trigonal ScAlSe3 [P3m1], lead-for-aluminum substitution, 1 in 7
functional: rev-vdW-DF2
energy of substitution: 2.05 eV

trigonal HgSe [P3221], cadmium-for-mercury substitution, 1 in 12
functional: WC
remark: doubtful: it includes the strain energy of another functional's geometry
energy of substitution: -0.72 eV

vacancy-ordered double perovskite Rb2SnBr6 [Fm-3m], Cs substituting for Rb, 1 in 8
functional: PET-MAD-S 1.6 (machine-learned potential)
energy of substitution: -0.22 eV

Mg3Pt2Al [Fd-3m], Fe substituting for Pt, 1 in 8
functional: PET-OMat-S (machine-learned potential)
energy of substitution: 2.51 eV

rhombohedral Pd4Al3Ge [R3], silicon-for-germanium substitution, 1 in 4
functional: MACE-MPA-0 (machine-learned potential)
energy of substitution: -0.32 eV

orthorhombic ordered GaP0.75As0.25 [Amm2], germanium-for-gallium substitution (next to 2 As and 2 P), 1 in 16
functional: PBE+D3(BJ)
remark: doubtful: it includes the strain energy of another functional's geometry
energy of substitution: 1.51 eV

In2Al3Sb2As3 [Cm], Te substituting for Sb (next to 1 Al and 3 In), 1 in 6
functional: PBEsol+D3(BJ)
remark: doubtful: it includes the strain energy of another functional's geometry
energy of substitution: 0.07 eV

body-centered cubic Li, substitutional zirconium, 1 in 54
functional: PET-OMat-S (machine-learned potential)
energy of substitution: 1.74 eV

rhombohedral CdSnPSb [R3m], sulfur-for-phosphorus substitution, 1 in 7
functional: DFT-PBEsol
remark: doubtful
energy of substitution: -0.89 eV

rhombohedral MgAl [R-3m], tin-for-aluminum substitution, 1 in 16
functional: DFT (r2SCAN)
remark: doubtful: it includes the strain energy of another functional's geometry
energy of substitution: -0.15 eV

SrTiO3 [P4/mmm], Bi substituting for Ti, under -0.75% of biaxial strain in the (001) plane, 1 in 8
functional: rSCAN
remark: doubtful: it includes the strain energy of another functional's geometry
energy of substitution: 10.08 eV

orthorhombic TaW3S8 [Pmm2], indium-for-tungsten substitution (site 3 of 3), 1 in 6
functional: rev-vdW-DF2
energy of substitution: 4.97 eV

rhombohedral ordered Cd0.5Zn0.5S0.5Se0.5 [R3m], gallium-for-zinc substitution (next to 4 S), 1 in 8
functional: DFT (r2SCAN)
energy of substitution: 1.32 eV

ilmenite-type ZnSnO3, antimony-for-tin substitution, 1 in 8
functional: PBE+D3(BJ)
remark: doubtful: it includes the strain energy of another functional's geometry
energy of substitution: 1.71 eV

rhombohedral ordered Ga0.5Al1.5O3 [R-3], lead-for-gallium substitution, 1 in 4
functional: PBE+D3
remark: doubtful: it includes the strain energy of another functional's geometry
energy of substitution: 5.11 eV

orthorhombic NbW3S8 [Pmm2], arsenic-for-sulfur substitution (site 3 of 4), 1 in 16
functional: SCAN
remark: doubtful: it includes the strain energy of another functional's geometry
energy of substitution: 2.16 eV

4H-SiC, aluminum-for-silicon substitution (site 1 of 2), 1 in 16
functional: RPBE
energy of substitution: 1.55 eV

Rh3Al [P63/mmc], Ga substituting for Al, 1 in 6
functional: DFT (LDA)
energy of substitution: 0.70 eV

MgZnO2 [P3m1], Ga substituting for Zn (site 1 of 2), 1 in 8
functional: MACE-MPA-0 (machine-learned potential)
energy of substitution: -0.15 eV

TaRe2 [I4/mmm], Mo substituting for Re, 1 in 18
functional: DFT-PBEsol
remark: doubtful
energy of substitution: -0.35 eV

tetragonal Fe3Co2Ni [P4/mmm], gold-for-nickel substitution, 1 in 4
functional: DFT-PBE
remark: doubtful
energy of substitution: 0.56 eV

cubic KNaVF6 [F-43m], tantalum-for-vanadium substitution, 1 in 4
functional: MS2
remark: doubtful: it includes the strain energy of another functional's geometry
energy of substitution: -2.61 eV

hexagonal ordered Hf0.5Zr0.5N [P-6m2], titanium-for-zirconium substitution, 1 in 9
functional: vdW-DF-C09
remark: doubtful: it includes the strain energy of another functional's geometry
energy of substitution: 0.46 eV

tetragonal ordered MgTe0.5Se0.5 [P-4m2], iodine-for-tellurium substitution, 1 in 8
functional: DFT-PBEsol
remark: doubtful: it includes the strain energy of another functional's geometry
energy of substitution: 0.91 eV